HSEsol gives a slab cut parallel to the (111) plane of Ir6Al2B (about 9 Å thick (on the ordered crystal's own axes), with In for the outermost Al) a N(E) within ~0.2 eV of E_F of 0.591 states/eV per atom.

DFT-PBEsol predicts that a gold-for-copper substitution (Au_Cu) in tetragonal RbCu4Se3 (P4/mmm, #123) (1 in 16) has a substitution energy E_sub of 0.6 eV.

DFT (LDA) gives the (100) surface of SrAgTeF (P4/nmm) (8.6 Å film) an ionization potential (IP) of 3.3 eV.

PET-MAD-S 1.6 (machine-learned potential) predicts that HfTiN2 (P-3m1) (remark: without LO-TO splitting) has a highest Γ-point phonon frequency of 559 cm^-1.

DFT-PBEsol gives a gold-for-aluminum substitution (Au_Al) (site 4 of 4) in kyanite (Al2SiO5) (1 in 8) (remark: doubtful: the moment doesn't fit the electron count, so bands are partly filled on this k-mesh) a net magnetic moment of the simulation cell (spin only) of 1.5 μ_B and a highest spin magnetic moment among all atomic sites of 0.683 μ_B.

DFT (r2SCAN) predicts that tetragonal Mg4Au3Ga (P4/mmm, #123) has a N(E) within ~0.4 eV of E_F of 0.292 states/eV per atom.

DFT (r2SCAN) gives a zinc-for-cadmium substitution (Zn_Cd) (next to 1 S and 3 Se) in rhombohedral MgCd5S2Se4 (R3, #146) (1 in 10) a substitution energy E_sub of -0.2 eV.

RS-DDH gives a neutral vacancy on the magnesium sublattice (V_Mg) in monoclinic MgMoF5 (C2/c, #15) (28-atom cell) (remark: not the ground state; doubtful) a calculated width of the largest electronic gap close to E_F of 2.188 eV and a calculated energy separation between the highest filled and lowest empty states of 1.674 eV.

PET-OMat-S (machine-learned potential) gives a bismuth-for-tin substitution (Bi_Sn) (next to 1 Ge and 3 Sn) in monoclinic Sn5Ge2Si5 (Pm, #6) (1 in 10) a substitution energy E_sub of 0.6 eV.

DFT-PBEsol predicts that RuZn3Cd3 (C2/m) has a B_0 of 103 GPa.

HSE03 predicts that a phosphorus-for-selenium substitution (P_Se) (4-fold site) in cubic Bi5Se8 (F-43m, #216) (12.5% P) (remark: doubtful: the average over energy may be far from the value at the Fermi level itself, and can even change the other way) has a N(E) within ~0.4 eV of E_F of 0.303 states/eV per atom.

BEEF-vdW predicts that the (100) face of tetragonal LaCuZnGa2 (I-4m2, #119) (4.3 Å film) has a N(E) within ~0.2 eV of E_F of 0.842 states/eV per atom.

HISS+SOC predicts that the (100) face of tetragonal Y2IrSi2 (P4/mbm, #127) (9.7 Å film) (remark: doubtful: it includes the strain energy of another functional's geometry) has a surface energy σ of 1.7 J/m².

DFT-PBEsol predicts that the (10-11) face of rhombohedral Sn4Bi2P (R-3m, #166) (11.0 Å film) has a surface energy σ of 0.5 J/m².

HISS predicts that the (11-20) face of rhombohedral In3GaPSb3 (R3m, #160) (6.6 Å film) has a calculated band gap E_g of 0.9 eV.

DFT (r2SCAN) predicts that P substituting for O (site 1 of 4) in SrGa4O7 (C2/c) (1 in 14) (remark: doubtful) has a net magnetic moment of the simulation cell (spin only) of 0.499 μ_B and a highest spin magnetic moment among all atomic sites of 0.174 μ_B.